compound & space group & theory & titanium 3d density of states at the Fermi energy per eV per titanium atom & cobalt 3d density of states at the Fermi energy per eV per cobalt atom & silicon 3p density of states at the Fermi energy per eV per silicon atom \\
\hline
CoSiTi & Pnma & r2SCAN meta-GGA & 0.71 & 0.48 & 0.098 \\